{"compound": "HfNbAs2Te2", "space_group": "Imm2", "method": "DFT (r2SCAN)", "DOS(E_F) (with SOC) [per eV per atom]": 0.38}
{"compound": "MgPd3Sn2", "space_group": "C2/m", "method": "DFT (r2SCAN)", "DOS(E_F) (with SOC) [per eV per atom]": 0.28}
{"compound": "triclinic IrV₂Se₆", "space_group": "#2", "method": "r²SCAN+rVV10", "DOS(E_F) (with SOC) [per eV per atom]": 0.26}
{"compound": "trigonal MnAm₆Ge₂S₁₄", "space_group": "#143", "method": "DFT (r2SCAN)", "DOS(E_F) (with SOC) [per eV per atom]": 0.84}
{"compound": "orthorhombic MgHf₆Zr", "space_group": "#38", "method": "DFT (r2SCAN)", "DOS(E_F) (with SOC) [per eV per atom]": 0.62, "binding energy per atom relative to free atoms (SOC included) [eV/atom]": 5.38}
{"compound": "monoclinic TiTaS₄", "space_group": "#12", "method": "r²SCAN+rVV10", "DOS(E_F) (with SOC) [per eV per atom]": 0.38, "binding energy per atom relative to free atoms (SOC included) [eV/atom]": 5.53}
{"compound": "monoclinic HfZr₅P₆", "space_group": "#12", "method": "DFT (r2SCAN)", "DOS(E_F) (with SOC) [per eV per atom]": 0.44, "binding energy per atom relative to free atoms (SOC included) [eV/atom]": 6.01}
{"compound": "Y3Bi2Sb", "space_group": "P-3m1", "method": "r²SCAN+rVV10", "DOS(E_F) (with SOC) [per eV per atom]": 0.14}